DFT results

r²SCAN-D4//ωB97X-D3(BJ) run on the gas-phase dissociative electron attachment e⁻ + IrO(OH) → IrO⁻ + OH (remark: not checked against measurements) finished: thermochemical threshold energy at 0 K = 2.43 eV
r²SCAN+rVV10 run on HCl adsorbed on hydroxylated anatase TiO2(001), with 4.7 terminal OH per nm², coverage 0.78 per nm², intact (remark: not checked against measurements; the real surface's reconstruction is left out) finished: adsorption energy (negative if bound) = -0.53 eV
r²SCAN molecular dynamics run on clean (100)-oriented tungsten surface, one impact of a neutral 15 eV He atom, incident along the normal, on a line that passes 1.63 Å from W at the top and 1.06 Å from W 1.5 Å below the top, slab at 0 K, depths below the host's highest atom, negative above it (remark: one trajectory, not a mean) finished: kinetic energy of the projectile (at 116.9 fs) = 5.88 eV
LAK + Boltzmann transport run on O adatom on hcp Ru(11-20), one per simulation cell, 80 Å² surface cell (remark: the same calculation in r2SCAN missed its lab check) finished: diffuseness 1 - p of electron scattering (share of drift momentum lost, 0 if specular) = 0.735, added resistivity times thickness per surface of a thick film (averaged over current directions) = 5.64 μΩ cm nm, added resistivity times thickness per surface of a thick film (current along [0001]) = 3.00 μΩ cm nm, added resistivity times thickness per surface of a thick film (current along [1-100]) = 8.29 μΩ cm nm, diffuse-scattering cross-section per defect = 7.2 Å², rise in resistivity times thickness over the clean surface's, scaled to one defect per nm² = 0.55 μΩ cm nm